Within LAK on r²SCAN geometries, an O atom (bonded to 1 In, 1 Ga and 1 Zn; 3.54 Å from the defect) at an O vacancy (charge 0; the missing O was bonded to 2 Ga and 1 Zn; nearest metals Ga at 1.4 Å, Ga at 1.5 Å, Zn at 2.8 Å, In at 2.9 Å and In at 3.4 Å) in InGaZnO4 in the amorphous state (remark: such values missed their lab check; a learned potential made the glass; includes a lasting rearrangement of the glass) is found to have a quadrupole coupling C_Q of ¹⁷O of 5.53 MHz.